According to r2SCAN+rVV10, BaCaHgBi2 (#36) has a L* of 76, an a* coordinate in CIELAB color space of 0.00, a b* value of 3 and a CIELAB chroma of 3.